Calculated properties

Calculations on V$_{3}$B$_{2}$ (space group P4/mbm, #127) with r2SCAN meta-GGA yield a transport spin polarization (negative if minority spins dominate) of 0.00 %, a lowest intraband plasma frequency over all polarization directions of 3.65 eV, a maximum plasma frequency over all directions of 4.66 eV, a bulk resistivity times mean free path, ρ$_{0λ}$ of 14.1 10⁻¹⁶ Ω m², a product of bulk resistivity and mean free path along the most favourable axis of 10.7 10⁻¹⁶ Ω m² and a product of bulk resistivity and mean free path along the least favourable axis of 16.7 10⁻¹⁶ Ω m².
Calculations on ZnGaAlGeN4 (space group I-4) with HSE06 hybrid DFT yield a net spin moment of 0.0 μB per atom.
Calculations on ThCoBi (space group F-43m, #216) (temperature: 300, mass of: Bi, mass: 121.8) with Boltzmann equation in r²SCAN, with Bi's mass set to 121.8 yield a relative coherence contribution to the lattice thermal conductivity at 300 K (BTE, r2SCAN, one element's mass changed) of 2.00 %, a relative weight of four-phonon processes in the scattering of heat-conducting phonons at 300 K after changing the mass of one atomic species (r2SCAN Boltzmann transport) of 11.0 %, a Λ$_{50}$ at 300 K (phonon BTE, r2SCAN, mass of one element changed) of 25.2 nm, a κ$_{L}$ along a at 300 K (BTE, r2SCAN, one element's mass modified) of 9.37 W/(m K), a κ$_{L}$ along b at 300 K (r2SCAN, phonon BTE, modified mass for one element) of 9.37 W/(m K) and a c-axis lattice thermal conductivity at 300 K from the Boltzmann transport equation in r2SCAN with the atomic mass of one element altered of 9.37 W/(m K).
With optB86b-vdW, we obtain for ScHf$_{2}$B$_{2}$N$_{2}$ (space group P6$_{3}$/mmc, #194) a crystal density of 9.96 g/cm^3, an energy relative to the most stable decomposition products of 38 meV per atom and a total DOS at the Fermi energy of 0.23 per eV per atom.
Calculations on MgNiP2O7 (space group C2) with derived from Berry phases under strain for piezoelectricity (r²SCAN+U, with HSE06's ε∞) yield a clamped piezoelectric film sensing FoM of 5.5 GV/m.
Calculations on K$_{4}$Ag$_{2}$InAlAs$_{4}$ (space group I222, #23) (temperature: 300) with Boltzmann equation in r²SCAN+rVV10 yield a ⟨Γ/ω⟩ (phonon BTE, r2SCAN, 300 K) of 8.30 %.
With r2SCAN meta-GGA, we obtain for HfO$_{2}$ (space group Pca2$_{1}$, #29) a bulk elastic modulus of 222 GPa. Measurements on HfO2 (PbCl2 type, Pnma) find a bulk modulus of 340 GPa.
Calculations on InSi$_{2}$P (space group Pmn2$_{1}$, #31) with r²SCAN+rVV10 yield an ε$_{s}$ of 12.
Calculations on AgZn$_{3}$ (space group R-3m, #166) with r²SCAN, from the Fermi surface yield an average unscreened plasma frequency of 8.68 eV.
Calculations on Ni$_{12}$Al$_{6}$Sb (space group R-3, #148) with r2SCAN meta-GGA yield a net spin moment of 0.0 μB per atom.
Calculations on TlMg$_{2}$SbO$_{6}$ (space group R3, #146) with evGW0 from r²SCAN yield an evGW0 direct band gap of 3.59 eV.
With r2SCAN meta-GGA, we obtain for a Pt$_{6}$GaAl(110) slab (space group Fm-3m, #225) a surface energy per unit area of 1.9 J m⁻².
Calculations on AlAsO4 (space group I41md) (compare: structure) with RPBE yield an E$_{g}$ (RPBE) of 0.64 eV.
With vdW-DF-cx, we obtain for Tl2S (space group P-3m1) a net spin moment of 0.0 μB per atom.
Calculations on rock-salt SnSe (space group Fm-3m) with HSE06 with spin-orbit coupling yield a HSE06 direct–fundamental gap difference including SOC of 0.00 eV and a HSE06 energy gap without minus with spin-orbit interaction of -0.20 eV.
With vdW-DF3-opt2, we obtain for Ga3SiAsTeSe2 (space group P3m1) a net spin moment of 0.0 μB per atom.
Calculations on DyNiGa$_{4}$ (space group Cmcm, #63) with r2SCAN meta-GGA yield a bulk elastic modulus of 100 GPa.
With r²SCAN+rVV10, we obtain for SnSb$_{2}$Te$_{4}$ (space group R-3m, #166) a shear modulus μ of 22 GPa and a Young's modulus E of 55 GPa.
Calculations on a BaAg$_{3}$AuCd(11-21) slab (space group P-6m2, #187) with r2SCAN meta-GGA yield a surface energy per unit area of 0.7 J m⁻².
With r²SCAN+rVV10, we obtain for the (150) surface of Cu2PaTe3 (space group Cmcm) a surface energy per unit area of 0.7 J m⁻².
Calculations on orthorhombic perovskite CaRuO$_{3}$ with r²SCAN, harmonic yield an upper limit of the r2SCAN phonon spectrum of 616 cm^-1, a softest cell-doubling zone-boundary phonon in r2SCAN (imaginary frequencies given as negative) of 73 cm^-1, a ratio of the frequencies just above and just below the lowest phonon gap in r2SCAN (1 for a gapless spectrum) of 1 and a harmonic ρc_v(298 K) from r2SCAN of 2.92 MJ/(m³·K).
Calculations on KPrS$_{2}$ (space group R-3m, #166) with GGA-PBEsol yield a Hubbard-I promotion energy of an f electron into empty conduction states of 4.6 eV.
With r2SCAN meta-GGA, we obtain for Nd$_{2}$Cd$_{3}$Zn$_{3}$Ge$_{3}$ (space group P-62m, #189) (remark: 4f moments left out) a net spin moment of 0.0 μB per atom.
With r²SCAN+rVV10, we obtain for TiSF (space group Pmmn, #59) a crystal density of 3.37 g/cm^3, an energy relative to the most stable decomposition products of 111 meV per atom and an atomization energy per atom of 5.41 eV/atom.
With Meep, on r²SCAN with the gap of HSE06, we obtain for La$_{2}$Pd$_{2}$O$_{5}$ (space group P4$_{2}$/m, #84) a WGP extinction ratio at 193 nm of 33.9 dB and a wire-grid transmittance T at λ = 193 nm of 29 %.
Calculations on Rb$_{6}$PdGe$_{4}$Cl$_{24}$ (space group Cm, #8) with r²SCAN+rVV10 yield a cell volume per atom of 28 A^3/atom.
With r2SCAN meta-GGA, we obtain for L12 ScGa$_{3}$ (space group Pm-3m, #221) a shear modulus μ of 42 GPa and a Young's modulus E of 108 GPa.
Calculations on GeSiB$_{5}$ (space group C2, #5) with G0W0 with the Wannier-Mott model (from r²SCAN) (remark: estimated for the indirect exciton, with the direct one at 2.71 eV, and with the binding by the Wannier-Mott model) yield a calculated E$_{g}$^opt (G0W0+BSE) of 2.02 eV.
Calculations on NiCrO$_{3}$ (space group P-1, #2) with r²SCAN+U yield a bulk elastic modulus of 204 GPa.
Calculations on Be$_{2}$B$_{3}$N$_{7}$ (space group P-62m, #189) with HSE06 hybrid DFT yield a calculated direct gap E$_{g}$^dir of 2.23 eV.
With r2SCAN meta-GGA, we obtain for a dolomite-type BaSn(BO$_{3}$)$_{2}$(10-14) slab a surface energy per unit area of 0.8 J m⁻².
Calculations on Ga$_{2}$AlN$_{3}$ (space group P3m1, #156) (temperature: 300) with r2SCAN meta-GGA yield an average LTC at 300 K excluding isotope scattering, from r2SCAN Boltzmann transport calculations of 151.63 W/(m K), a Γ$_{4ph}$/Γ$_{total}$ of heat-carrying phonons at 300 K (r2SCAN, BTE) of 3.9 %, a cutoff MFP giving half of the total lattice thermal conductivity at 300 K by the BTE with the r2SCAN meta-GGA of 182.0 nm and a lattice thermal conductivity enhancement on isotopic purification at 300 K (r2SCAN) of 19.1 %.